{"compound": "D022 Ga₃Hf", "system": "J ⟂ [11̄1] within the (110) surface plane, single crystal, Fuchs-Sondheimer-type diffuse surfaces with p = 0", "method": "r2SCAN + a Boltzmann size-effect model", "remark": "not checked against measurements; its bulk resistivity comes from a calculation that missed its lab check", "ρ(295 K) of a square wire, w = h = 5 nm [uOhm cm]": 38.3, "ρ(295 K) of a square wire, w = h = 10 nm [uOhm cm]": 24.7, "ρ(295 K) of a square wire, w = h = 20 nm [uOhm cm]": 17.8}
{"compound": "F atom transfer from adsorbed PF₃ to the Al-terminated RuAl(100) surface, leaving PF₂*", "method": "harmonic transition-state theory on rev-vdW-DF2", "remark": "this method missed its lab check on barriers; an adsorbate has partly split; the saddle has no imaginary mode on a rigid slab", "log10 of the forward rate coefficient in s⁻¹ at 200 °C": 12.0, "log10 of the forward rate coefficient in s⁻¹ at 300 °C": 12.0, "log10 of the forward rate coefficient in s⁻¹ at 400 °C": 12.1}
{"compound": "gas-phase dissociation GaH(OMe)2 → GaH(OMe) + OCH3", "method": "CCSD(T)//ωB97X-D3(BJ)", "remark": "not checked against measurements", "bond dissociation energy D_0 [eV]": 4.00}
{"compound": "Co/Mo(100) (single adatom)", "method": "r2SCAN+rVV10", "remark": "this method missed its lab check on metal adatoms; functionals disagree on its spin; the slab's magnetism may be an artefact", "energy of adsorption from the free atom (negative for stable adsorption) [eV]": -4.526}
{"compound": "Si(001)-(2×1):H with one Sb atom immediately below the reaction site, which is itself not part of the H coverage", "system": "reaction SiHCl3(g) → SiHCl2* + Cl* (dissociative adsorption) at the two atoms of one dimer (bare Si and bare Si), 2.36 nm² surface cell", "method": "r2SCAN+rVV10", "TS distance between the two Si atoms that become bonded [Å]": 3.03, "TS distance between the Cl and Si atoms that become bonded [Å]": 4.88, "TS bond length of the Si–Cl bond that is cleaved [Å]": 2.06, "lower bound on ν_imag at the transition state [cm-1]": 97}
{"compound": "CsCl-type NiAl(110) / C11b WSi2(110) junction", "system": "bottom-to-top order, 8:5 surface-cell match, maximum strain 1.6%, 24° twist between close-packed rows of successive crystals", "method": "DFT-r2SCAN", "remark": "this method missed its lab check; an idealized interface", "work of adhesion (W_adh) between the lower NiAl slab and the upper WSi₂ slab [J m⁻²]": 3.11}
{"compound": "Nb-doped SnO₂ (P42/mnm, 6.25% of Sn sites substituted, 1.7×10²¹ cm⁻³)", "system": "periodically repeated neutral dopants, lattice constants fixed at the undoped r2SCAN values, no SOC", "method": "DFT-r2SCAN", "remark": "not checked against measurements; dopant states pin the Fermi level, so the carrier count is an estimate", "band velocity relative to the undoped band's (corrected for the array's band folding, conduction band, at the level that 0.5 electrons per dopant would reach)": 0.98, "spectral weight kept by the unfolded band (conduction band, at the level that 0.5 electrons per dopant would reach) [%]": 93, "share of the band on Nb (conduction band, at the level that 0.5 electrons per dopant would reach) [%]": 1.0, "share of the band on the replaced atom before doping (conduction band, at the level that 0.5 electrons per dopant would reach) [%]": 3.3}
{"compound": "reaction GaClI(g) + e⁻ → GaI(g) + Cl⁻(g)", "method": "PBE0-D3(BJ)//ωB97X-D3(BJ)", "remark": "not checked against measurements", "thermodynamic energy threshold E_thr at 0 K [eV]": -1.24}
{"compound": "monoclinic HfO2", "space_group": "P21/c", "system": "interstitial N next to interstitial N, charge +1, spin 1/2, about C1 symmetry, nucleus: N with 1 N at 1.31 Å, 1 O at 1.44 Å and 3 Hf at 2.31 to 2.64 Å, part of the defect, 1.31 Å from the atom with the most spin", "method": "PBEsol on HSE06 geometries", "remark": "this charge is never the stable one", "a_iso(¹⁴N) [MHz]": 15.9, "¹⁴N anisotropic hyperfine constant b (A∥ = a + 2b) [MHz]": 15.1, "¹⁴N nuclear quadrupole coupling constant [MHz]": 5.31, "N↑ − N↓ in the atom's Voronoi cell [electrons]": 0.262}
{"compound": "gas-phase reaction e + WHF₃ → WHF₂ + F⁺ + 2e", "method": "CCSD(T)//ωB97X-D3(BJ)", "remark": "not checked against measurements; a ground state's spin is unsure", "thermodynamic energy threshold E_thr at 0 K [eV]": 22.85}
{"compound": "O_i in a-In-Zn-O (In:Zn = 1:5)", "system": "peroxo species when q = 0, r(O–Zn) = 1.99, 2.01, 2.30 Å and, for the partner atom, r(O′–Zn) = 1.96, 2.05 Å", "method": "HSE06 (relaxed in HSE06)", "remark": "a learned potential made the glass; not checked against measurements, and a related check on crystals missed; one site in one model", "(-/0) level's depth below the conduction band minimum [eV]": -0.05, "(2-/-) level's depth below the conduction band minimum [eV]": 0.80, "(2-/0) level relative to the valence band maximum [eV]": 1.61, "(-/0) level relative to the valence band maximum [eV]": 2.04, "(2-/-) level relative to the valence band maximum [eV]": 1.19}
{"compound": "the reaction Ta((CH3)3CNH2)N* → TaN* + (CH3)3CNH2* on N-terminated ε-TaN(10-11)", "method": "harmonic transition-state theory on r2SCAN+rVV10//rev-vdW-DF2", "remark": "the same calculation in rev-vdW-DF2 missed its lab check on barriers", "log10 of the forward rate coefficient in s⁻¹ at 200 °C": -5.6, "log10 of the forward rate coefficient in s⁻¹ at 300 °C": -2.3, "log10 of the forward rate coefficient in s⁻¹ at 400 °C": 0.0, "log₁₀(k_−1/s⁻¹), reverse step, per site with θ = 1 for each reacting adsorbate, T = 300 °C": -3.1}
{"compound": "wurtzite GaN with Y on 8.33% of the cation sites", "system": "(0001) film at -2% biaxial strain, one quasi-random Ga44Y4N48 cell", "method": "DFT-PBEsol", "remark": "not checked against measurements", "a lattice parameter [Å]": 3.171, "c [Å]": 5.289}
{"compound": "P_Al substitutional defect at the Σ7 (321)[1̄11] symmetric tilt GB in NiAl (CsCl type)", "system": "area per solute atom of 0.92 nm²", "method": "RPBE", "remark": "not checked against measurements", "solute-induced change in the work of separation per solute atom in the Rice-Wang model, lowest-energy site on either fracture surface (negative = embrittling) [eV]": -0.78}
{"compound": "copper (Cu)", "space_group": "Fm3̄m", "system": "complex of an interstitial B atom and a substitutional F_Cu defect, supercell with 108 lattice sites", "method": "RPBE on rescaled r2SCAN geometries", "remark": "not checked against measurements; the lone B has another site of nearly the same energy; the interaction reaches far, so further shells and periodic images may matter", "E_bind for the most energetically favourable geometry found (positive if bound) [eV]": 0.829}
{"compound": "gas-phase reaction CH2CHCHCHCCH → CHCCHCHCCH + H2", "method": "PBE0-D3(BJ)", "remark": "not checked against measurements", "reaction enthalpy Δ_rH at T = 298 K [kJ mol⁻¹]": 204.7, "entropy of reaction at 298 K and 1 bar [J/(mol K)]": 120}
{"compound": "a-InGaZnO₄ (cooling rate 3 K/ps)", "system": "O atom (bonded to 2 Ga and 2 Zn at 1.88 to 2.01 Å), defect-free, melt-quenched sample 8", "method": "LAK on r2SCAN geometries", "remark": "such values missed their lab check; a learned potential made the glass", "¹⁷O quadrupole coupling C_Q (eQV_zz/h) [MHz]": 2.78}
{"compound": "alpha-quartz SiO2", "space_group": "P3221", "system": "Pb on Si's site, charge +1, spin 1/2, about C1 symmetry, nucleus: Si with 4 O at 1.60 to 1.64 Å, 3.79 Å from the atom with the most spin", "method": "r2SCAN on HSE06 geometries", "remark": "HSE06, which gave the structure, may spread the hole too far", "N↑ − N↓ in the atom's Voronoi cell [electrons]": -0.002}
{"compound": "elemental silicon (Si)", "system": "point defect Scᵢ, charge +1, spin 1, about C3v symmetry, nucleus: Si with 4 Si at 2.35 to 2.36 Å, 4.53 Å from the atom with the most spin, mean of 6 alike", "method": "PBEsol on HSE06 geometries", "remark": "the ground state is unsure; the isotropic part lacks core polarization", "A_iso(²⁹Si) [MHz]": -14.3, "anisotropic HF interaction constant b for ²⁹Si (defined by A∥ = a + 2b) [MHz]": -0.11}
{"compound": "gas-phase ion-pair dissociation e⁻ + IrBr₄ → IrBr₃⁺ + Br⁻ + e⁻", "method": "r2SCAN-D4//ωB97X-D3(BJ)", "remark": "not checked against measurements; a ground state's spin is unsure", "thermodynamic energy threshold E_thr at 0 K [eV]": 7.57}
{"compound": "Al₂CaGe₂", "space_group": "P3̄m1", "system": "crystal structure from r2SCAN", "method": "LAK", "remark": "its Fermi surface is small, so slight doping could change this greatly", "mean Fermi velocity v_F [×10⁵ m/s]": 3.01}
{"compound": "WC", "space_group": "P-6m2", "system": "H trapped at a vacancy of C, H next to 6 W and 8 C", "method": "PBEsol on rescaled r2SCAN geometries", "remark": "not checked against measurements", "binding energy E_b between the vacancy and the H interstitial (zero-point vibrations omitted, positive if binding is favourable) [eV]": 0.39, "trapping energy of interstitial hydrogen at the vacancy (positive if trapping is favourable, including r2SCAN zero-point energy) [eV]": 0.57}
{"compound": "pair of neutral Ir and Hg atoms in vacuum", "system": "lowest state found, impact parameter b = 0, vs. E_cm", "method": "scalar-relativistic LDA", "remark": "not checked against measurements", "closest-approach distance at 300 eV [Å]": 1.030, "closest-approach distance at 1000 eV [Å]": 0.787, "closest-approach distance at 3000 eV [Å]": 0.594}
{"compound": "pair of neutral Ti and Y atoms in vacuum", "system": "lowest state found, impact parameter b = 0, vs. E_cm", "method": "scalar-relativistic ωB97M-V", "remark": "not checked against measurements", "closest-approach distance at 1 eV [Å]": 1.924, "closest-approach distance at 3 eV [Å]": 1.767, "closest-approach distance at 10 eV [Å]": 1.550, "closest-approach distance at 30 eV [Å]": 1.320, "closest-approach distance at 100 eV [Å]": 1.049, "closest-approach distance at 300 eV [Å]": 0.810}